First-principles data

- La<sub>6</sub>Sn<sub>2</sub>CN in Fm-3m: r2SCAN states at the Fermi level per eV per atom of its element (La 5d) 0.72, states at the Fermi level per eV per atom of its element (La 4f) 0.093, states at the Fermi level per eV per atom of its element (Sn 5s) 0.009, states at the Fermi level per eV per atom of its element (Sn 5p) 0.17, states at the Fermi level per eV per atom of its element (C 2p) 0.082, states at the Fermi level per eV per atom of its element (N 2p) 0.070
- La<sub>6</sub>N<sub>3</sub>SeS<sub>2</sub> in C2/m: r2SCAN states at the Fermi level per eV per atom of its element (La 5d) 0.64, states at the Fermi level per eV per atom of its element (La 4f) 0.097, states at the Fermi level per eV per atom of its element (N 2p) 0.055, states at the Fermi level per eV per atom of its element (Se 4p) 0.068, states at the Fermi level per eV per atom of its element (S 3p) 0.064
- silver gold germanide Ag<sub>2</sub>Au<sub>2</sub>Ge in C2/m: r2SCAN states at the Fermi level per eV per atom of its element (Ag 4d) 0.040, states at the Fermi level per eV per atom of its element (Au 5d) 0.089, states at the Fermi level per eV per atom of its element (Ge 4s) 0.065, states at the Fermi level per eV per atom of its element (Ge 4p) 0.44
- BiSc<sub>4</sub>Te<sub>2</sub>Se in P2/m: r2SCAN states at the Fermi level per eV per atom of its element (Bi 6s) 0.005, states at the Fermi level per eV per atom of its element (Bi 6p) 0.071, states at the Fermi level per eV per atom of its element (Sc 3d) 1.01, states at the Fermi level per eV per atom of its element (Te 5s) 0.004, states at the Fermi level per eV per atom of its element (Te 5p) 0.070, states at the Fermi level per eV per atom of its element (Se 4p) 0.028
- La7Bi3N2 in I4/mmm: r2SCAN+rVV10 states at the Fermi level per eV per atom of its element (La 5d) 1.12, states at the Fermi level per eV per atom of its element (La 4f) 0.15, states at the Fermi level per eV per atom of its element (Bi 6s) 0.007, states at the Fermi level per eV per atom of its element (Bi 6p) 0.13, states at the Fermi level per eV per atom of its element (N 2p) 0.079
- Au<sub>5</sub>Ga intermetallic in P2<sub>1</sub>/m: r2SCAN states at the Fermi level per eV per atom of its element (Au 5d) 0.078, states at the Fermi level per eV per atom of its element (Ga 4s) 0.12, states at the Fermi level per eV per atom of its element (Ga 4p) 0.36
- Mn<sub>3</sub>Rh<sub>4</sub>Ga intermetallic in I4/mmm: r2SCAN states at the Fermi level per eV per atom of its element (Mn 3d) 0.32, states at the Fermi level per eV per atom of its element (Rh 4d) 0.84, states at the Fermi level per eV per atom of its element (Ga 4s) 0.050, states at the Fermi level per eV per atom of its element (Ga 4p) 0.17
- mercury bismuth arsenide HgBiAs in Cmcm: r2SCAN+rVV10 states at the Fermi level per eV per atom of its element (Hg 5d) 0.012, states at the Fermi level per eV per atom of its element (Bi 6s) 0.030, states at the Fermi level per eV per atom of its element (Bi 6p) 0.32, states at the Fermi level per eV per atom of its element (As 4s) 0.021, states at the Fermi level per eV per atom of its element (As 4p) 0.34
- UNi<sub>2</sub>Al<sub>3</sub> intermetallic in P6/mmm: r2SCAN states at the Fermi level per eV per atom of its element (U 6d) 0.32, states at the Fermi level per eV per atom of its element (U 5f) 1.09, states at the Fermi level per eV per atom of its element (Ni 3d) 0.31, states at the Fermi level per eV per atom of its element (Al 3p) 0.19
- YMg<sub>2</sub>Ag<sub>4</sub>Zn intermetallic in R-3m: r2SCAN states at the Fermi level per eV per atom of its element (Y 4d) 1.33, states at the Fermi level per eV per atom of its element (Ag 4d) 0.043, states at the Fermi level per eV per atom of its element (Zn 3d) 0.005
- Fe<sub>3</sub>Nb(PO<sub>4</sub>)<sub>6</sub> in R3: r2SCAN+U states at the Fermi level per eV per atom of its element (Fe 3d) 0.089, states at the Fermi level per eV per atom of its element (Nb 4d) 0.017, states at the Fermi level per eV per atom of its element (P 3p) 0.006, states at the Fermi level per eV per atom of its element (O 2p) 0.35
- Y<sub>4</sub>Rh<sub>2</sub>Pt intermetallic in R-3m: r2SCAN states at the Fermi level per eV per atom of its element (Y 4d) 0.44, states at the Fermi level per eV per atom of its element (Rh 4d) 0.18, states at the Fermi level per eV per atom of its element (Pt 5d) 0.068
- C36 NbZn<sub>2</sub> in P6<sub>3</sub>/mmc: r2SCAN states at the Fermi level per eV per atom of its element (Nb 4d) 0.58, states at the Fermi level per eV per atom of its element (Zn 3d) 0.010
- palladium gold hydride Pd<sub>6</sub>AuH<sub>3</sub> in P1: r2SCAN states at the Fermi level per eV per atom of its element (Pd 4d) 0.33, states at the Fermi level per eV per atom of its element (Au 5d) 0.12, states at the Fermi level per eV per atom of its element (H 1s) 0.049
- SrAgIn in Imm2: r2SCAN states at the Fermi level per eV per atom of its element (Sr 4d) 0.46, states at the Fermi level per eV per atom of its element (Ag 4d) 0.045, states at the Fermi level per eV per atom of its element (In 5s) 0.040, states at the Fermi level per eV per atom of its element (In 5p) 0.83
- BaNi2SbAs in P4/nmm: r2SCAN states at the Fermi level per eV per atom of its element (Ba 5d) 0.46, states at the Fermi level per eV per atom of its element (Ni 3d) 0.81, states at the Fermi level per eV per atom of its element (Sb 5s) 0.023, states at the Fermi level per eV per atom of its element (Sb 5p) 0.60, states at the Fermi level per eV per atom of its element (As 4s) 0.064, states at the Fermi level per eV per atom of its element (As 4p) 0.36